First-principles data

Al5GaP6 [P31m], biaxial ε_∥ = -1.6%, (0001) plane by HSE06 hybrid DFT => theoretical minimum direct band gap 2.776 eV
ZrCl4 [P2/c] by optB88-vdW => theoretical minimum direct band gap 3.454 eV